{"compound": "AlGa₂As₃", "space_group": "I4̄m2", "method": "Boltzmann equation in the hybrid HSE06", "share of the lattice thermal conductivity that is tunnelling between modes at 300 K by the Boltzmann equation in HSE06 [%]": 0.20, "ratio of the best direction's lattice thermal conductivity to the worst's at 300 K by the Boltzmann equation in HSE06": 1.37, "lattice thermal conductivity in its worst direction at 300 K by the Boltzmann equation in HSE06 [W/(m K)]": 29.38, "mean width of the phonons, as a share of their frequency, at 300 K by the Boltzmann equation in HSE06 [%]": 0.40, "mean lattice thermal conductivity in HSE06 at 300 K [W/(m K)]": 36.6}
{"compound": "CaBi4O9", "space_group": "P2/c", "method": "Boltzmann equation in the hybrid HSE06", "share of the lattice thermal conductivity that is tunnelling between modes at 300 K by the Boltzmann equation in HSE06 [%]": 32.31, "ratio of the lattice thermal conductivity in HSE06 at 300 K in the best direction to that in the worst": 1.4, "lattice thermal conductivity in HSE06 at 300 K in the worst direction [W/(m K)]": 1.28, "mean width of the phonons, as a share of their frequency, in HSE06 at 300 K [%]": 4.4, "mean lattice thermal conductivity at 300 K by the Boltzmann equation in HSE06 [W/(m K)]": 1.45}
{"compound": "mcbirneyite (copper(II) orthovanadate)", "method": "Boltzmann equation in the hybrid HSE06", "share of the lattice thermal conductivity that is tunnelling between modes at 300 K by the Boltzmann equation in HSE06 [%]": 4.88, "mean width of the phonons, as a share of their frequency, at 300 K by the Boltzmann equation in HSE06 [%]": 1.79}
{"compound": "Y₆C₂O₂N", "space_group": "C2/m", "method": "Boltzmann equation in the hybrid HSE06", "share of the lattice thermal conductivity that is tunnelling between modes at 300 K by the Boltzmann equation in HSE06 [%]": 3.49, "mean width of the phonons, as a share of their frequency, at 300 K by the Boltzmann equation in HSE06 [%]": 1.74}
{"compound": "AgCdGaTe3", "space_group": "Cm", "method": "Boltzmann equation in the hybrid HSE06", "share of the lattice thermal conductivity that is tunnelling between modes at 300 K by the Boltzmann equation in HSE06 [%]": 2.80, "ratio of the best direction's lattice thermal conductivity to the worst's at 300 K by the Boltzmann equation in HSE06": 1.12, "lattice thermal conductivity in its worst direction at 300 K by the Boltzmann equation in HSE06 [W/(m K)]": 2.13, "mean width of the phonons, as a share of their frequency, at 300 K by the Boltzmann equation in HSE06 [%]": 2.93, "mean lattice thermal conductivity in HSE06 at 300 K [W/(m K)]": 2.25}
{"compound": "GaBiO₃", "space_group": "Pcca", "method": "Boltzmann equation in the hybrid HSE06", "share of the lattice thermal conductivity that is tunnelling between modes at 300 K by the Boltzmann equation in HSE06 [%]": 15.90, "ratio of the best direction's lattice thermal conductivity to the worst's at 300 K by the Boltzmann equation in HSE06": 2.60, "lattice thermal conductivity in HSE06 at 300 K in the worst direction [W/(m K)]": 1.66, "mean width of the phonons, as a share of their frequency, at 300 K by the Boltzmann equation in HSE06 [%]": 2.72, "mean lattice thermal conductivity at 300 K by the Boltzmann equation in HSE06 [W/(m K)]": 2.92}
{"compound": "SnScNaO₄", "space_group": "Pmc2₁", "method": "Boltzmann equation in the hybrid HSE06", "share of the lattice thermal conductivity that is tunnelling between modes at 300 K by the Boltzmann equation in HSE06 [%]": 7.92, "ratio of the lattice thermal conductivity in HSE06 at 300 K in the best direction to that in the worst": 3.33, "lattice thermal conductivity in HSE06 at 300 K in the worst direction [W/(m K)]": 3.59, "mean width of the phonons, as a share of their frequency, in HSE06 at 300 K [%]": 1.8, "mean lattice thermal conductivity at 300 K by the Boltzmann equation in HSE06 [W/(m K)]": 6.51}
{"compound": "karrooite (magnesium dititanate)", "method": "Boltzmann equation in the hybrid HSE06", "share of the lattice thermal conductivity that is tunnelling between modes at 300 K by the Boltzmann equation in HSE06 [%]": 7.66, "ratio of the best direction's lattice thermal conductivity to the worst's at 300 K by the Boltzmann equation in HSE06": 1.18, "lattice thermal conductivity in its worst direction at 300 K by the Boltzmann equation in HSE06 [W/(m K)]": 9.15, "mean width of the phonons, as a share of their frequency, at 300 K by the Boltzmann equation in HSE06 [%]": 2.94, "mean lattice thermal conductivity at 300 K by the Boltzmann equation in HSE06 [W/(m K)]": 9.91, "mean lattice thermal conductivity in HSE06 at 300 K in grains of 20 nm [W/(m K)]": 3.81}
{"compound": "MnInO3", "space_group": "P63cm", "method": "Boltzmann equation in the hybrid HSE06", "share of the lattice thermal conductivity that is tunnelling between modes at 300 K by the Boltzmann equation in HSE06 [%]": 15.47, "mean width of the phonons, as a share of their frequency, in HSE06 at 300 K [%]": 3.5}
{"compound": "Ga₂FeSe₄", "space_group": "P4̄2m", "method": "Boltzmann equation in the hybrid HSE06", "share of the lattice thermal conductivity that is tunnelling between modes at 300 K by the Boltzmann equation in HSE06 [%]": 0.61, "mean width of the phonons, as a share of their frequency, at 300 K by the Boltzmann equation in HSE06 [%]": 0.61}
{"compound": "antiperovskite Mg₃SbN", "method": "Boltzmann equation in the hybrid HSE06", "share of the lattice thermal conductivity that is tunnelling between modes at 300 K by the Boltzmann equation in HSE06 [%]": 3.34, "ratio of the best direction's lattice thermal conductivity to the worst's at 300 K by the Boltzmann equation in HSE06": 1.00, "lattice thermal conductivity in its worst direction at 300 K by the Boltzmann equation in HSE06 [W/(m K)]": 8.85, "mean width of the phonons, as a share of their frequency, at 300 K by the Boltzmann equation in HSE06 [%]": 1.44, "mean lattice thermal conductivity in HSE06 at 300 K [W/(m K)]": 8.85}
{"compound": "Al₆C₃N₂", "space_group": "R3̄m", "method": "Boltzmann equation in the hybrid HSE06", "share of the lattice thermal conductivity that is tunnelling between modes at 300 K by the Boltzmann equation in HSE06 [%]": 1.16, "ratio of the best direction's lattice thermal conductivity to the worst's at 300 K by the Boltzmann equation in HSE06": 1.58, "lattice thermal conductivity in its worst direction at 300 K by the Boltzmann equation in HSE06 [W/(m K)]": 29.48, "mean width of the phonons, as a share of their frequency, at 300 K by the Boltzmann equation in HSE06 [%]": 0.75, "mean lattice thermal conductivity in HSE06 at 300 K [W/(m K)]": 40.8}
{"compound": "SrV4O9", "space_group": "P4/n", "method": "Boltzmann equation in the hybrid HSE06", "share of the lattice thermal conductivity that is tunnelling between modes at 300 K by the Boltzmann equation in HSE06 [%]": 6.17, "mean width of the phonons, as a share of their frequency, at 300 K by the Boltzmann equation in HSE06 [%]": 1.39}
{"compound": "AlCdSbSe", "space_group": "R3m", "method": "Boltzmann equation in the hybrid HSE06", "share of the lattice thermal conductivity that is tunnelling between modes at 300 K by the Boltzmann equation in HSE06 [%]": 0.71, "ratio of the best direction's lattice thermal conductivity to the worst's at 300 K by the Boltzmann equation in HSE06": 1.20, "lattice thermal conductivity in its worst direction at 300 K by the Boltzmann equation in HSE06 [W/(m K)]": 7.97, "mean width of the phonons, as a share of their frequency, at 300 K by the Boltzmann equation in HSE06 [%]": 0.94, "mean lattice thermal conductivity at 300 K by the Boltzmann equation in HSE06 [W/(m K)]": 9.01, "mean lattice thermal conductivity in HSE06 at 300 K in grains of 20 nm [W/(m K)]": 2.36}
{"compound": "CrInTeO₆", "space_group": "P3̄1c", "method": "Boltzmann equation in the hybrid HSE06", "share of the lattice thermal conductivity that is tunnelling between modes at 300 K by the Boltzmann equation in HSE06 [%]": 1.87, "mean width of the phonons, as a share of their frequency, at 300 K by the Boltzmann equation in HSE06 [%]": 0.78}
{"compound": "pyrochlore La2Hf2O7", "space_group": "Fd-3m", "method": "Boltzmann equation in the hybrid HSE06", "share of the lattice thermal conductivity that is tunnelling between modes at 300 K by the Boltzmann equation in HSE06 [%]": 23.89, "ratio of the best direction's lattice thermal conductivity to the worst's at 300 K by the Boltzmann equation in HSE06": 1.00, "lattice thermal conductivity in its worst direction at 300 K by the Boltzmann equation in HSE06 [W/(m K)]": 2.43, "mean width of the phonons, as a share of their frequency, at 300 K by the Boltzmann equation in HSE06 [%]": 5.00, "mean lattice thermal conductivity at 300 K by the Boltzmann equation in HSE06 [W/(m K)]": 2.43, "mean lattice thermal conductivity in HSE06 at 300 K in grains of 20 nm [W/(m K)]": 1.47}